Chromium at a substitutional site in copper (Cu) (space group Fm3̄m) was studied in RPBE, where its Cr defect site moment along the supercell's total magnetic moment equals 3.32 Bohr magnetons.

Chromium at a substitutional site in ruthenium (Ru) (space group P6₃/mmc) was studied in DFT-PBEsol (remark: it's magnetic in only some functionals), where its Cr defect site moment along the supercell's total magnetic moment equals 0.00 Bohr magnetons.

Within RPBE, chromium at a substitutional site in niobium (Nb) (space group Im3̄m) (remark: it's magnetic in only some functionals) is found to have a Cr defect site moment along the supercell's total magnetic moment of 1.80 Bohr magnetons.

Within DFT-PBEsol, chromium at a substitutional site in tantalum (Ta) (space group Im3̄m) (remark: it's magnetic in only some functionals) is found to have a Cr defect site moment along the supercell's total magnetic moment of 0.00 Bohr magnetons.

Within RPBE, chromium at a substitutional site in gold (Au) (space group Fm3̄m) is found to have a Cr defect site moment along the supercell's total magnetic moment of 3.76 Bohr magnetons.